First-principles data

crystal  space group  system  method  specific surface energy [J/m²]
BaCuSF(100) surface  P4/nmm, No. 129  16.1 Å slab  PBEsol  0.49